1. clean InN(0001)-2×2 with In adatoms, reaction B(C2H5)3(g) → B(C2H5)2* + C2H5* (dissociative adsorption; B(C2H5)2 goes to the In adatom and C2H5 to the In rest atom) at an adatom and the nearest rest atom (bare In and bare In), 1.30 nm² cell: r²SCAN+rVV10 (remark: this method missed its lab check on barriers; its electronic state is in doubt; the path was followed in a higher electronic state; the surface has already gained unpaired spins) activation barrier from the adsorbed state 1.11 eV, energetic span δE, max(Ej − Ei) with state j after state i 1.11 eV
2. first transition state in the aqueous cleavage of the Si-C bond of SiF3-CH2Si(OH)3 (a cluster model of SiC or SiCO) by HF, 3 further explicit waters, etchant at 1 mol/L, associative path; at this point: Si-F forms and H transfer: ωB97M-V/SMD//B3LYP-D4 bond order (Wiberg) of the Si–C linkage to the departing fragment 0.81, IAO-derived charge of the silicon center 1.98 e, IAO charge on the leaving C -1.20 e, WBI of the forming Si–F bond 0.17
3. slab of GaN(10-10) with one OH adsorbed at each top-layer Ga site and one H at each top-layer N site, etch step *Ga + *NH + HF(g) + H2O(g) → *Ga-F + *NH-H + H2O(g) (HF splitting its H-F bond over Ga and NH, with H2O as the proton's relay), 0.99 nm² slab model: HSE06-D3(BJ)//r²SCAN+rVV10 (remark: not checked against measurements; other bonds change too) ΔE (separated reactants → separated products) -0.79 eV, adsorbed product complex energy with respect to the isolated reactants -1.45 eV, desorption energy of the gas-phase product 0.66 eV
4. α-quartz SiO2(0001) with 9.7 geminal silanols per nm², after adding 5.6 HCl per nm², one impact of a neutral 25 eV Ar atom, incident along the normal, on a line that passes 1.41 Å from Cl 2.6 Å above the top and 1.92 Å from H 2.7 Å above the top, slab at 0 K, depths below the host's highest atom, negative above it: r²SCAN molecular dynamics (remark: one trajectory, not a mean) projectile–nearest-atom separation at 1.2 fs 3.67 Å, projectile–nearest-atom separation at 7.1 fs 3.09 Å, projectile–nearest-atom separation at 13 fs 2.54 Å, projectile–nearest-atom separation at 19 fs 2.10 Å, projectile–nearest-atom separation at 24.1 fs 1.96 Å, projectile–nearest-atom separation at 26.7 fs 2.00 Å